At the vdW-DF-cx level, ScNbMnFe in P-43m (remark: doubtful: it includes the strain energy of another functional's geometry) shows an energy of formation of -0.12 eV per atom.